Computed values

## Cs4CuAgAs2 (C2/m)
MS-PBEl results
hole eff. mass (directional harmonic avg.): 1.347 m_0
Cs2AgAs–Cs2CuAs mixing energy (Cmcm endmembers as reference): 1.312 meV/atom

## monoclinic ordered HfS1.4Se0.6 (Cm), two-dimensional (2D) nanosheet, 1 layer
rVV10 results
formation energy: -1.48 eV/atom